| formula | symmetry | system | method | remark | calculated VBM–CBM gap [eV] |
|---|---|---|---|---|---|
| tetragonal CsNa2CuS2(100) surface | I4/mmm | 7.4 Å thick film | HSE06 | doubtful: the cells may differ in a second way, such as a distortion that only some of them made, so their differences needn't come from the stated change | 2.39 |
| trigonal NbWSi2C4(11-20) surface | P3m1 | 6.3 Å thick film | r2SCAN | - | 0.00 |
| tetragonal Sc4Ru3Si(110) surface | P4/mmm | 6.9 Å thick film | optB88-vdW | - | 0.00 |
| monoclinic InSb3STe5 | Cm | two-dimensional crystal, 2 monolayers | HISS | - | 0.80 |
| tetragonal RhCo2Pt(100) surface | I-4m2 | 3.7 Å thick film | r2SCAN | - | 0.00 |
| tetragonal Mg4NiCu(101) surface | P4/mcc | 6.0 Å thick film | HSE06 | - | 0.00 |
| tetragonal RaAgPoF(101) surface | P4/nmm | 8.4 Å thick film | PBEsol | - | 0.34 |
| rhombohedral ordered Mg0.5Cd0.5Se(11-20) surface | R-3m | 3.9 Å thick film | LAK | - | 1.71 |
| W5As4 | I4/m | (110) surface, 13.6 Å film | HSE06 | - | 0.00 |
| PbZrO3 | R-3 | - | r²SCANh | - | 3.92 |
| Zr2TiCu | - | (110) film, about 11 Å thick, with Mn for the outermost Cu | HSE06 | - | 0.00 |
| tetragonal Mg3Si2 | P4/mbm | - | HSE03 | - | 0.00 |
| tetragonal NbW2Mo4(110) surface | I4mm | 11.1 Å thick film | HISS | - | 0.00 |
| CaAl2Te4 | I422 | (100) surface, 8.0 Å film | sX-LDA | - | 2.31 |
| monoclinic Hf3TaS2Te6 | P2/m | - | rVV10 | - | 0.00 |
| monoclinic Co3Ni8 | C2/m | - | HSEsol | - | 0.00 |